Computed values

At the WC level, CuPt-ordered AlGaAs$_2$ (R3m) (P = 0.5 GPa) shows a calculated band gap of 0.81 eV. According to HSE03, HfZrPtSe3STe2 (Cm) has a calculated band gap of 0.57 eV. According to HSE06, monoclinic ZnMg$_4$S$_2$TeSe$_2$ (Cm) has a calculated band gap of 2.60 eV. According to SCAN+rVV10, orthorhombic GaIn$_2$BP$_4$ (Pmm2) has a calculated band gap of 0.75 eV.